Calculated properties

Calculations on Zn5HgSe6 in Pm, monoclinic with PET-OMat-S (machine-learned potential) yield a G_VRH of 24.48 GPa, a Young's modulus E in the Hill approximation of 63.60 GPa and a Poisson's ratio (Hill) of 0.299. With GGA-PBEsol, we obtain for the (010) surface of Al4P2AsSb in Cm (4.1 Å film) an E_vac − E_CBM of 3.77 eV. With r²SCAN, we obtain for the NiPd2IrSi2(11-20) surface in P3m1, trigonal (5.9 Å thick film) (remark: doubtful: it includes the strain energy of another functional's geometry) a surface energy σ of 1.81 J/m². Calculations on spinel Mg2SiO4 with r²SCAN yield a polycrystalline P-wave velocity of 10.18 km/s, a transverse wave speed cT in a polycrystalline solid of 6.063 km/s and a Debye temperature from elastic constants of 949.6 K. Experiment gives it a longitudinal speed of sound of 9.79 km/s (ringwoodite, anhydrous), a transverse speed of sound of 5.78 km/s (ringwoodite, 298 K, isotropic aggregate) and a Debye temperature of 904 K (spinel, from elastic constants, from room-temperature mean sound velocity). Calculations on zinc-blende AlAs with PBE+D3 (remark: doubtful: it includes the strain energy of another functional's geometry) yield a formation energy of -0.51 eV/atom. Measurements on AlAs (F-43m) find a formation enthalpy of -120 kJ/mol. With LDA, we obtain for a neutral Te antisite on the As site in a sheet of As2Te3 (30-atom host supercell, Te-rich regime) (remark: doubtful: it includes the strain energy of another functional's geometry) a defect formation energy of 1.18 eV. Calculations on ScBi3O4Se2 in Amm2 with SevenNet-0 (machine-learned potential) yield an atomic volume of 18.2 Å³/atom. Calculations on the (110) surface of NbP in I41md (12.9 Å film) with GGA-PBEsol yield a surface energy σ of 2.52 J/m². With r²SCAN, we obtain for a Cd-on-Pb substitution in antiperovskite PbCa3O (site fraction 1/8) an a of 4.848 angstrom, a mean dopant-site bond length (CN = 12) of 3.426 angstrom and an atomic volume change ΔΩ/Ω0 of 0.116 %. With r2SCAN+D3(BJ), we obtain for CrB-type CaSi in Cmcm a mean density of states in a window of roughly ±0.2 eV centred on EF of 0.381 states/eV per atom. With LDA, we obtain for the cubic GaSb(110) surface (8.6 Å thick film) an E_vac − E_CBM of 4.25 eV. In the lab, the (110) surface of GaSb (F-43m) shows an electron affinity of 4.06 eV (single crystal, (110) face, photoelectric threshold minus gap). Calculations on the SnHf(11-20) surface in R-3m, rhombohedral (9.6 Å thick film) with GGA-PBE yield a mean density of states in a window of roughly ±0.2 eV centred on EF of 0.761 states/eV per atom. With GGA-PBEsol, we obtain for a neutral C vacancy in Sn3SiC4 in P-43m (32-atom cell) (remark: doubtful: the moment doesn't fit the electron count, so bands are partly filled on this k-mesh) a calculated maximum gap around the Fermi energy of 0.917 eV and a calculated gap between the highest occupied and lowest unoccupied levels of 0.000 eV. With PET-OMat-S (machine-learned potential), we obtain for the alpha-WSi2(001) surface (15.7 Å thick film) a surface energy σ of 2.27 J/m². With GGA-PBEsol, we obtain for a neutral vanadium vacancy in VTiSi4 in P2/c, monoclinic (calculated in a cell of 24 atoms) a mean density of states in a window of roughly ±0.4 eV centred on EF of 0.382 states/eV per atom. Calculations on a neutral Ge vacancy (4-fold site) in Ge3Si3N8 in R-3m, rhombohedral (calculated in a cell of 28 atoms) with PBE+D3(BJ) (remark: doubtful) yield a total magnetic moment per cell of 0.105 Bohr magnetons and a maximum spin magnetic moment on a single atom of 0.024 Bohr magnetons. With GGA-PBE, we obtain for NbTaAsP in P3m1, trigonal (remark: doubtful) an average electron speed at the Fermi level of 2.921 10⁵ m/s. With GGA-PBEsol, we obtain for a two-dimensional (2D) nanosheet of SnGeS4 an a of 3.518 angstrom, a lattice constant b of 6.112 angstrom, a mean nearest-neighbor separation of 2.446 angstrom, a thickness d from the bottommost to the topmost atom of 2.901 angstrom and a S–neighbour distance averaged over the 3 closest atoms of 2.489 angstrom. With LDA, we obtain for SiGeN2O in P21, monoclinic (remark: doubtful: it includes the strain energy of another functional's geometry) a formation energy referenced to the Cmc21 phases of Si2N2O and Ge2N2O of 2.690 meV per atom. Calculations on the (110) surface of HgTe in F-43m (11.8 Å film) with HSE yield an E_vac − E_VBM of 5.36 eV. Measurements on HgTe (F-43m) find an ionisation energy of 5.5 eV (photoelectric threshold). Calculations on the CaKCO3F(11-20) surface in P-6m2, hexagonal (12.9 Å thick film) with WC yield an E_vac − E_VBM of 5.46 eV. Calculations on HfGeSi4N8 in Pm, monoclinic with GFN1-xTB (tight binding) yield a compression modulus of 155 GPa. With MACE-MPA-0 (machine-learned potential), we obtain for Zn4Te3Se in P-43m, cubic a polycrystalline P-wave velocity of 3.777 km/s, a transverse wave speed cT in a polycrystalline solid of 1.997 km/s and a Debye temperature from elastic constants of 218.2 K. With WC, we obtain for a neutral Te vacancy (site 5 of 5) in a sheet of Bi3SbSeTe5 (20-atom cell) (remark: doubtful) an E_vac − E_VBM of 5.01 eV.